DFT results

atom of hydrogen bound to the aluminum-terminated (110) face of Al3Ta already covered with 6.5 iodine atoms per square nanometer, in-plane cell area 1.4 nm² / r²SCAN+rVV10//rev-vdW-DF2 (remark: the same calculation in rev-vdW-DF2 missed its lab check on clean surfaces; the surface itself rearranges; the layer rearranges into a lower form than its reference) / energy of formation from H2(g) -0.24 eV / change in adsorption energy relative to the clean surface (positive = weaker binding) -0.29 eV
the reaction PtO(MeCp)* → PtO* + (MeCp)* on Pt(111) / harmonic transition-state theory on RPBE//rev-vdW-DF2 (remark: the barrier may be far too high, as the path may not begin at the reactant's lowest pose) / lg(k_rev/s⁻¹) at 300 °C, site-normalised, unit coverages 4.2